Computed values

Ba2HfPtO6 (space group Fm-3m) by PBEsol → bulk modulus B$_0$ 182 GPa
TiSiC$_2$ (space group P-4m2) by r2SCAN → mean atomic volume 11.8 Å3/atom
V2Tl (space group I4/mmm), on the lattice of Nb2Tl by r2SCAN → softest optical mode frequency at q = 0 (negative if unstable) 87.07 cm^-1
Hf$_2$Sc$_2$O$_7$ (space group C2/m) by HSE06 → theoretical electronic band gap 6.15 eV